Computed values

Ni2FeO4 (Fd-3m, no. 227) | r2SCAN+U | site moments (Ni) -1.40 μB | site moments (Fe) 3.74 μB | site moments (O) 0.16 μB